When La₄ON₂ [R3̄m] is calculated with vdW-DF3-opt2, the ΔE_f is -1.77 eV/atom. We ran r2SCAN+rVV10 on CaSn(OH)₂S₂ [P3̄m1] and found that its ΔE_f is -1.45 eV/atom. We ran r2SCAN+rVV10 on RuSbAs [P21/c] and found that its ΔE_f is -0.36 eV/atom. When NaLiPbSnBi6 [P21/m] is calculated with r2SCAN+rVV10, the ΔE_f is -0.10 eV/atom. When LuScAl₂O₆ [Pmc2₁] is calculated with r²SCAN, the ΔE_f is -3.58 eV/atom. When Ca₂PbGe₂SiO₉ [P1̄] is calculated with r²SCAN, the ΔE_f is -2.48 eV/atom. When Ta2SbAs [P-6m2] is calculated with r2SCAN+rVV10, the ΔE_f is -0.31 eV/atom. We ran r²SCAN on PtAu₃H [R3m] and found that its ΔE_f is 0.06 eV/atom. When Ag₄Ni₃O₈ [C2/m] is calculated with r2SCAN+U, the ΔE_f is -0.49 eV/atom. We ran r²SCAN on akimotoite (MgSiO₃) and found that its ΔE_f is -2.96 eV/atom. In the lab, MgSiO3 (R-3) shows a formation enthalpy of -1486.6 kJ/mol, or -3.0815 eV/atom (ilmenite, 298 K). When LiMgGa₂ [P4₂/mnm] is calculated with r²SCAN, the ΔE_f is -0.06 eV/atom. When CaMoO₃ [Pnma] is calculated with r²SCAN, the ΔE_f is -2.61 eV/atom. Experimentally, it has a formation enthalpy of -296 kcal/mol (298 K). We ran r²SCAN on Ti₄Ta₃N₈ [P1̄] and found that its ΔE_f is -1.61 eV/atom. We ran HSE06+D3 on CsAgCdTeSe [Pnma] and found that its ΔE_f is -0.75 eV/atom. When Ba₄Bi₃O₁₁ [Amm2] is calculated with r²SCAN, the ΔE_f is -1.93 eV/atom. When Y₅Pt₂In₄ [Pbam] is calculated with r²SCAN, the ΔE_f is -0.95 eV/atom.